{"formula": "Hf2Si", "sg": "I4/mcm", "case": "Pd substituting for Si, 1 in 8", "xc": "r2SCAN meta-GGA", "a [Å]": 6.553, "cell parameter along the c axis [Å]": 5.207, "⟨d⟩ from the doped site to its 10 NNs [Å]": 2.781, "relative change in volume per atom [%]": 0.922}
{"formula": "ZrFe3B2", "sg": "P6/mmm, no. 191", "case": "substitutional Ga on the B site, on 1 of 12 sublattice sites", "xc": "DFT (PBEsol)", "a [Å]": 4.873, "cell parameter along the c axis [Å]": 3.073, "⟨d⟩ from the doped site to its 6 NNs [Å]": 2.320, "relative change in volume per atom [%]": 2.645}
{"formula": "Ca4Al3Si", "sg": "Pmm2, no. 25", "xc": "r2SCAN meta-GGA", "a [Å]": 4.199, "b lattice parameter [Å]": 4.548, "cell parameter along the c axis [Å]": 11.42}
{"formula": "Ge6SSeTe4", "sg": "Pm", "case": "Ga substituting for Ge (next to 1 S and 5 Te), 1 in 24", "xc": "DFT (PBEsol)", "a [Å]": 7.313, "b lattice parameter [Å]": 4.068, "cell parameter along the c axis [Å]": 9.953, "⟨d⟩ from the doped site to its 6 NNs [Å]": 2.922, "relative change in volume per atom [%]": -0.445}
{"formula": "NaCrF6", "sg": "Fm-3m, no. 225", "case": "substitutional Ca on the Na site, on 1 of 4 sublattice sites", "xc": "r2SCAN meta-GGA", "a [Å]": 8.099, "⟨d⟩ from the doped site to its 6 NNs [Å]": 2.230, "relative change in volume per atom [%]": 1.349}
{"formula": "ordered Cd0.6Hg0.4Se", "sg": "Cm, no. 8", "case": "substitutional Sb on the Se site (site 3 of 5), on 1 of 15 sublattice sites", "xc": "r2SCAN meta-GGA", "a [Å]": 14.51, "b lattice parameter [Å]": 4.354, "cell parameter along the c axis [Å]": 10.70, "⟨d⟩ from the doped site to its 4 NNs [Å]": 2.741, "relative change in volume per atom [%]": 1.141}
{"formula": "CaMgNiGe2", "sg": "I-4m2, no. 119", "xc": "r2SCAN meta-GGA", "a [Å]": 4.111, "cell parameter along the c axis [Å]": 10.94}
{"formula": "La3Y5S8", "sg": "R-3m, no. 166", "xc": "r2SCAN meta-GGA", "a [Å]": 7.963, "cell parameter along the c axis [Å]": 19.86}
{"formula": "PtAg3", "sg": "Pm-3m, no. 221", "case": "substitutional Ni on the Ag site, on 1 of 24 sublattice sites", "xc": "r2SCAN meta-GGA", "a [Å]": 4.038, "⟨d⟩ from the doped site to its 12 NNs [Å]": 2.808, "relative change in volume per atom [%]": -1.031}
{"formula": "InSbSe3", "case": "Pb substituting for In in a sheet, 1 in 4", "xc": "r2SCAN meta-GGA", "a [Å]": 4.001, "b lattice parameter [Å]": 6.929, "vertical distance between the top and bottom atoms [Å]": 6.997, "⟨d⟩ from the doped site to its 6 NNs [Å]": 3.017, "relative change in area per atom [%]": 1.416}
{"formula": "Ga2AlPAs2", "sg": "C2", "case": "Si substituting for Al, 1 in 6", "xc": "r2SCAN meta-GGA", "a [Å]": 5.604, "b lattice parameter [Å]": 16.76, "cell parameter along the c axis [Å]": 5.597, "⟨d⟩ from the doped site to its 4 NNs [Å]": 2.377, "relative change in volume per atom [%]": -0.161}
{"formula": "La2Pd3InSn4", "sg": "P-4m2, no. 115", "xc": "r2SCAN meta-GGA", "a [Å]": 4.534, "cell parameter along the c axis [Å]": 11.50}
{"formula": "BaTi4O6", "sg": "P4/mmm", "xc": "r2SCAN meta-GGA", "a [Å]": 4.008, "cell parameter along the c axis [Å]": 8.236}
{"formula": "IrPt3Ge4", "sg": "Pm, no. 6", "xc": "r2SCAN meta-GGA", "a [Å]": 5.653, "b lattice parameter [Å]": 3.702, "cell parameter along the c axis [Å]": 6.159}
{"formula": "TaIr3Al2", "sg": "P4/mmm, no. 123", "xc": "r2SCAN meta-GGA", "a [Å]": 2.914, "cell parameter along the c axis [Å]": 10.03}
{"formula": "RbNa2TaSe4", "sg": "I-42m, no. 121", "xc": "DFT (PBEsol)", "a [Å]": 7.530, "cell parameter along the c axis [Å]": 8.753}